First-principles data

According to DFT (r2SCAN), an O atom (bonded to 2 In and 2 Ga; 2.96 Å from the defect) at an O vacancy holding one H (charge -1; as H on metal; the missing O was bonded to 2 Ga; nearest metals Ga at 1.4 Å, Ga at 1.7 Å, Ga at 2.6 Å, In at 2.9 Å and In at 3.5 Å) in amorphous indium gallium oxide with an atomic In:Ga ratio of 1:2 (remark: such values missed their lab check; a learned potential made the glass; metals trap two of the electrons, and in HSE06 such forms are almost never as stable as charge +1; the sign means little, as η is near 1) has a C_Q (e²qQ/h) of ¹⁷O of -2.98 MHz and an EFG asymmetry parameter η of 0.98.
According to HSE06 on r²SCAN geometries, an O atom (bonded to 2 In and 2 Zn; 3.02 Å from the defect) at an O vacancy holding one H (charge +1; as H on metal; the missing O was bonded to 3 In; nearest metals In at 1.7 Å, In at 2.0 Å, In at 3.3 Å, Zn at 3.5 Å and In at 3.6 Å) in amorphous In-Zn oxide (In:Zn = 2:1) (remark: such values missed their lab check; a learned potential made the glass; includes a lasting rearrangement of the glass) has a C_Q (e²qQ/h) of ¹⁷O of 2.75 MHz.
According to HSE06 on r²SCAN geometries, an O atom (bonded to 3 In and 1 Zn; 3.01 Å from the defect) at interstitial H (charge -1; as a hydroxyl; nearest metals Zn at 2.4 Å, In at 2.5 Å, In at 2.5 Å, Ga at 2.7 Å and Ga at 2.7 Å) in non-crystalline In–Ga–Zn oxide with [In]:[Ga]:[Zn] = 2:3:1 (remark: such values missed their lab check; a learned potential made the glass; metals trap two of the electrons, and in HSE06 such forms are almost never as stable as charge +1) has a C_Q (e²qQ/h) of ¹⁷O of -3.62 MHz.
At the DFT (r2SCAN) level, an O atom (bonded to 4 In at 2.14 to 2.39 Å) in amorphous indium zinc oxide with an atomic In:Zn ratio of 5:1 (quenched structure 5, no defects) (remark: such values missed their lab check; a learned potential made the glass) shows a C_Q (e²qQ/h) of ¹⁷O of 1.26 MHz and an EFG asymmetry parameter η of 0.43.
At the HSE06 on r²SCAN geometries level, an O atom (bonded to 2 In and 1 Ga; 1.58 Å from the defect) at interstitial H (charge -1; as a hydroxyl; nearest metals Ga at 2.5 Å, Ga at 2.5 Å, In at 2.6 Å, In at 2.7 Å and In at 2.8 Å) in non-crystalline In–Ga–Zn oxide with [In]:[Ga]:[Zn] = 4:1:1 (remark: such values missed their lab check; a learned potential made the glass; the structure isn't a minimum in HSE06; metals trap two of the electrons, and in HSE06 such forms are almost never as stable as charge +1) shows a C_Q (e²qQ/h) of ¹⁷O of -4.24 MHz.
At the HSE06 on r²SCAN geometries level, an O atom (of a hydroxyl; neighbours Zn at 2.10 Å (which has 4 O), In at 2.24 Å (6 O), In at 2.30 Å (6 O); H at 0.984 Å; 0.98 Å from the defect) at interstitial H (charge +1; as a hydroxyl; nearest metals Zn at 2.4 Å, Zn at 2.4 Å, In at 2.5 Å, In at 2.6 Å and In at 2.7 Å) in non-crystalline In–Ga–Zn oxide with [In]:[Ga]:[Zn] = 2:1:3 (remark: such values missed their lab check; a learned potential made the glass) shows a C_Q (e²qQ/h) of ¹⁷O of -5.42 MHz and an EFG asymmetry parameter η of 0.59.
According to HSE06 on r²SCAN geometries, an O atom (bonded to 2 In, 1 Ga and 1 Zn; 2.37 Å from the defect) at an O vacancy holding one H (charge -1; as H on metal; the missing O was bonded to 3 In and 1 Zn; nearest metals Zn at 1.7 Å, In at 1.9 Å, In at 2.0 Å, In at 2.4 Å and Ga at 3.7 Å) in non-crystalline In–Ga–Zn oxide with [In]:[Ga]:[Zn] = 2:1:1 (remark: such values missed their lab check; a learned potential made the glass; it may ionize in a larger cell; metals trap two of the electrons, and in HSE06 such forms are almost never as stable as charge +1; the sign means little, as η is near 1) has a C_Q (e²qQ/h) of ¹⁷O of 3.36 MHz.
At the DFT (r2SCAN) level, an O atom (bonded to 2 In, 1 Ga and 1 Zn; 3.30 Å from the defect) at an O vacancy (charge 0; the missing O was bonded to 1 In, 1 Ga and 1 Zn; nearest metals In at 1.8 Å, Ga at 2.5 Å, Zn at 2.6 Å, Zn at 2.7 Å and In at 3.3 Å) in non-crystalline In–Ga–Zn oxide with [In]:[Ga]:[Zn] = 3:2:1 (remark: such values missed their lab check; a learned potential made the glass; it may ionize in a larger cell) shows a C_Q (e²qQ/h) of ¹⁷O of -2.57 MHz and an EFG asymmetry parameter η of 0.43.
At the DFT (r2SCAN) level, an O atom (bonded to 2 In and 2 Zn; 2.84 Å from the defect) at interstitial H (charge -1; as H on metal; nearest metals Zn at 1.7 Å, Zn at 1.7 Å, Zn at 2.6 Å, In at 2.6 Å and In at 3.3 Å) in amorphous indium zinc oxide with an atomic In:Zn ratio of 1:5 (remark: such values missed their lab check; a learned potential made the glass; usually not the lowest form at this charge) shows a C_Q (e²qQ/h) of ¹⁷O of -2.41 MHz and an EFG asymmetry parameter η of 0.63.
According to HSE06 on r²SCAN geometries, an O atom (bonded to 3 Ga; 3.43 Å from the defect) at an O vacancy holding one H (charge -1; as H on metal; the missing O was bonded to 3 Ga; nearest metals Ga at 1.5 Å, Ga at 1.8 Å, Ga at 2.2 Å, Ga at 3.3 Å and Ga at 3.4 Å) in non-crystalline Ga2O3 (remark: such values missed their lab check; a learned potential made the glass; metals trap two of the electrons) has a C_Q (e²qQ/h) of ¹⁷O of 5.57 MHz.
According to DFT (r2SCAN), an O atom (bonded to 2 In and 1 Ga; 3.04 Å from the defect) at an O vacancy holding one H (charge -1; as H on metal; the missing O was bonded to 1 In and 3 Ga; nearest metals In at 1.5 Å, Ga at 1.7 Å, Ga at 2.1 Å, Ga at 2.7 Å and Ga at 3.0 Å) in amorphous indium gallium oxide with an atomic In:Ga ratio of 1:1 (remark: such values missed their lab check; a learned potential made the glass; metals trap two of the electrons, and in HSE06 such forms are almost never as stable as charge +1; includes a lasting rearrangement of the glass) has a C_Q (e²qQ/h) of ¹⁷O of 6.03 MHz and an EFG asymmetry parameter η of 0.41.
According to DFT (r2SCAN), an O atom (bonded to 3 In at 2.00 to 2.13 Å) in amorphous In-Ga oxide (In:Ga = 3:1) (defect-free, quenched sample 6) (remark: such values missed their lab check; a learned potential made the glass) has a C_Q (e²qQ/h) of ¹⁷O of 4.92 MHz and an EFG asymmetry parameter η of 0.61.
According to HSE06 on r²SCAN geometries, an O atom (bonded to 3 Ga; 3.45 Å from the defect) at an O vacancy holding one H (charge -1; as H on metal; the missing O was bonded to 3 Ga; nearest metals Ga at 1.7 Å, Ga at 1.8 Å, Ga at 2.2 Å, In at 3.2 Å and Ga at 3.4 Å) in amorphous indium gallium oxide with an atomic In:Ga ratio of 1:5 (remark: such values missed their lab check; a learned potential made the glass; metals trap two of the electrons, and in HSE06 such forms are almost never as stable as charge +1) has a C_Q (e²qQ/h) of ¹⁷O of 6.12 MHz.
At the HSE06 on r²SCAN geometries level, an O atom (bonded to 1 Ga and 2 Zn; 2.87 Å from the defect) at two interstitial H from a split H2 (charge 0; as one H on metal and a hydroxyl; the metals nearest to either H are Zn at 1.6 Å, In at 2.7 Å, In at 2.8 Å, Zn at 2.8 Å and In at 3.1 Å) in non-crystalline In–Ga–Zn oxide with [In]:[Ga]:[Zn] = 2:1:2 (remark: such values missed their lab check; a learned potential made the glass) shows a C_Q (e²qQ/h) of ¹⁷O of 4.78 MHz.
At the HSE06 on r²SCAN geometries level, an O atom (bonded to 2 In and 2 Zn; 3.63 Å from the defect) at an O vacancy holding one H (charge -1; as H on metal; the missing O was bonded to 1 In, 1 Ga and 1 Zn; nearest metals Zn at 1.5 Å, In at 2.1 Å, Ga at 2.5 Å, Zn at 3.3 Å and Zn at 3.4 Å) in non-crystalline In–Ga–Zn oxide with [In]:[Ga]:[Zn] = 5:1:3 (remark: such values missed their lab check; a learned potential made the glass; it may ionize in a larger cell; metals trap two of the electrons, and in HSE06 such forms are almost never as stable as charge +1) shows a C_Q (e²qQ/h) of ¹⁷O of 4.17 MHz.
According to HSE06 on r²SCAN geometries, an O atom (bonded to 1 In, 1 Ga and 1 Zn; 3.54 Å from the defect) at interstitial H (charge +1; as a hydroxyl; nearest metals Zn at 2.3 Å, Zn at 2.4 Å, Zn at 2.8 Å, Zn at 2.9 Å and In at 2.9 Å) in non-crystalline In–Ga–Zn oxide with [In]:[Ga]:[Zn] = 1:3:6 (remark: such values missed their lab check; a learned potential made the glass) has a C_Q (e²qQ/h) of ¹⁷O of 5.62 MHz.
According to HSE06 on r²SCAN geometries, an O atom (bonded to 1 In and 3 Zn; 3.63 Å from the defect) at an O vacancy (charge 0; the missing O was bonded to 2 In and 1 Zn; nearest metals Zn at 1.2 Å, In at 1.9 Å, In at 2.1 Å, Zn at 3.2 Å and Zn at 3.4 Å) in amorphous indium zinc oxide with an atomic In:Zn ratio of 1:3 (remark: such values missed their lab check; a learned potential made the glass) has a C_Q (e²qQ/h) of ¹⁷O of -3.30 MHz.
At the LAK on r²SCAN geometries level, an O atom (bonded to 1 In, 2 Ga and 1 Zn; 2.39 Å from the defect) at an O vacancy holding two H (charge +2; as one H on metal and a hydroxyl; the missing O was bonded to 1 In, 1 Ga and 1 Zn; nearest metals Ga at 2.1 Å, Zn at 2.2 Å, In at 2.7 Å, Ga at 2.8 Å and Zn at 3.1 Å) in amorphous In-Ga-Zn oxide (In:Ga:Zn = 1:4:1) (remark: such values missed their lab check; a learned potential made the glass) shows a C_Q (e²qQ/h) of ¹⁷O of 1.49 MHz.
At the DFT (r2SCAN) level, an O atom (bonded to 2 In and 1 Ga at 1.81 to 2.18 Å) in amorphous indium gallium oxide with an atomic In:Ga ratio of 2:1 (quenched structure 3, no defects) (remark: such values missed their lab check; a learned potential made the glass) shows a C_Q (e²qQ/h) of ¹⁷O of 5.30 MHz and an EFG asymmetry parameter η of 0.05.
According to DFT (r2SCAN), an O atom (of a hydroxyl; neighbours Zn at 1.90 Å (which has 4 O), Zn at 1.95 Å (4 O), Zn at 2.03 Å (5 O); H at 1.032 Å; 1.03 Å from the defect) at interstitial H (charge +1; as a hydroxyl; nearest metals Zn at 2.3 Å, Zn at 2.4 Å, Zn at 2.5 Å, Ga at 2.6 Å and In at 2.9 Å) in amorphous InGaZnO4 cooled from the melt at 3 K/ps (remark: such values missed their lab check; a learned potential made the glass; includes a lasting rearrangement of the glass; the sign means little, as η is near 1) has a C_Q (e²qQ/h) of ¹⁷O of -2.98 MHz and an EFG asymmetry parameter η of 0.91.
According to DFT (r2SCAN), an O atom (bonded to 1 Ga and 2 Zn; 3.19 Å from the defect) at an O vacancy holding one H (charge +1; as H on metal; the missing O was bonded to 1 Ga and 2 Zn; nearest metals Ga at 1.7 Å, Zn at 2.0 Å, Zn at 2.1 Å, Ga at 3.0 Å and Zn at 3.4 Å) in amorphous Ga-Zn oxide (Ga:Zn = 1:2) (remark: such values missed their lab check; a learned potential made the glass) has a C_Q (e²qQ/h) of ¹⁷O of -3.55 MHz and an EFG asymmetry parameter η of 0.82.
At the DFT (r2SCAN) level, an O atom (bonded to 3 In and 1 Zn; 2.88 Å from the defect) at an O vacancy (charge 0; the missing O was bonded to 3 In and 1 Ga; nearest metals Ga at 1.5 Å, In at 2.2 Å, In at 2.2 Å, In at 2.8 Å and In at 3.6 Å) in non-crystalline In–Ga–Zn oxide with [In]:[Ga]:[Zn] = 10:1:1 (remark: such values missed their lab check; a learned potential made the glass; the structure isn't a minimum in HSE06; includes a lasting rearrangement of the glass; the sign means little, as η is near 1) shows a C_Q (e²qQ/h) of ¹⁷O of -3.02 MHz and an EFG asymmetry parameter η of 0.94.
According to DFT (r2SCAN), an O atom (bonded to 2 Ga and 1 Zn; 2.61 Å from the defect) at an O vacancy (charge 0; the missing O was bonded to 2 Ga and 1 Zn; nearest metals Ga at 1.2 Å, Ga at 1.7 Å, Zn at 2.7 Å, Ga at 3.1 Å and Zn at 3.3 Å) in amorphous gallium zinc oxide with an atomic Ga:Zn ratio of 1:1 (remark: such values missed their lab check; a learned potential made the glass) has a C_Q (e²qQ/h) of ¹⁷O of 4.16 MHz and an EFG asymmetry parameter η of 0.87.
According to HSE06 on r²SCAN geometries, an O atom (bonded to 1 In and 3 Zn; 2.65 Å from the defect) at an O vacancy holding one H (charge +1; as H on metal; the missing O was bonded to 1 In and 3 Zn; nearest metals Zn at 1.7 Å, Zn at 2.0 Å, Zn at 2.3 Å, In at 2.8 Å and In at 3.1 Å) in amorphous indium zinc oxide with an atomic In:Zn ratio of 1:2 (remark: such values missed their lab check; a learned potential made the glass; includes a lasting rearrangement of the glass) has a C_Q (e²qQ/h) of ¹⁷O of 3.57 MHz.